According to HSE, Sb substituting for Se (next to 1 Mg and 3 Zn) in Mg2Zn2Se3Te (Cm) (1 in 12) has a calculated maximum gap around the Fermi energy of 1.399 eV, a calculated energy separation between the highest filled and lowest empty states of 0.861 eV, a net spin magnetisation per cell of 1 μ_B and a maximum local spin moment of 0.401 μ_B.